Calculated properties

r2SCAN+rVV10 gives a loss peak (mostly the antisymmetric deformation of CH3 bonded to O) in the infrared difference spectrum (after less before, reacting groups only, field normal to the surface, 20 cm-1 line width) of the step O-Hf(OMe)3* + H2O → O-Hf(OH)(OMe)2* + MeOH (earlier: Hf(OMe)4 monomer binds at O-H and loses OMe as MeOH) on SiO2(101) (α-cristobalite, 4.9 single silanols/nm²) (simulation cell of 1.6 nm²) (remark: not checked against measurements; the product may have lower forms) an infrared (IR) absorption intensity lost per simulation cell, as for one line of the same height of 2.1 km/mol.